P-31m SrSb2O6(10-12) on P-4m2 Ga2AsP(001) [zincblende (100)] by r2SCAN+rVV10 with HSE06 band edges -> valence band offset of SrSb$_{2}$O$_{6}$ with respect to Ga$_{2}$AsP -3.87 eV, conduction band offset of SrSb$_{2}$O$_{6}$ with respect to Ga$_{2}$AsP -0.78 eV
Dy$_{2}$O$_{3}$(110) with a Bi$_{12}$GeO$_{20}$(110) overlayer by r2SCAN+rVV10 with HSE06 band edges (remark: 4f levels left out) -> valence band offset of Bi$_{12}$GeO$_{20}$ with respect to Dy$_{2}$O$_{3}$ 0.44 eV
Te(10-10) with an YCrO$_{3}$(100) overlayer by r2SCAN+rVV10 with HSE06 band edges -> valence band offset of YCrO$_{3}$ with respect to Te -1.90 eV, conduction band offset of YCrO$_{3}$ with respect to Te 2.12 eV
Cc Cu2GeSe3(010) on Fm-3m Na2Se(110) by r2SCAN+rVV10 with HSE06 band edges -> valence band offset of Cu$_{2}$GeSe$_{3}$ with respect to Na$_{2}$Se 1.43 eV, conduction band offset of Cu$_{2}$GeSe$_{3}$ with respect to Na$_{2}$Se -1.04 eV
MgSiAs$_{2}$(001) with a Ge(100) overlayer, coincidence cell 2 by r2SCAN+rVV10 with dielectric-dependent hybrid r2SCAN band edges (remark: this method missed its lab check) -> valence band offset of Ge with respect to MgSiAs$_{2}$ 1.59 eV, conduction band offset of Ge with respect to MgSiAs$_{2}$ 0.22 eV
I-42d AgGaSe2(101) on I-42d CuInSe2(101) by r2SCAN+rVV10 with HSE06 band edges (remark: not checked against measurements) -> valence band offset of AgGaSe$_{2}$ with respect to CuInSe$_{2}$ -0.32 eV, conduction band offset of AgGaSe$_{2}$ with respect to CuInSe$_{2}$ 0.32 eV
AgScO$_{2}$(0001) with an AgAlO$_{2}$(10-10) overlayer by r2SCAN+rVV10 with HSE06 band edges -> valence band offset of AgAlO$_{2}$ with respect to AgScO$_{2}$ -1.12 eV, conduction band offset of AgAlO$_{2}$ with respect to AgScO$_{2}$ -1.77 eV
TaON(100) with a trigonal SiO$_{2}$(10-10) overlayer by r2SCAN+rVV10 with HSE06 band edges -> valence band offset of SiO$_{2}$ with respect to TaON -2.04 eV, conduction band offset of SiO$_{2}$ with respect to TaON 2.75 eV